Computed values

formula  space group  case  theory  electronic DOS in a window of about ±0.4 eV centered on the Fermi energy [states/eV per atom]
Nb8CN7  P-3m1  point defect B_i×, 32-atom supercell  PBE  0.269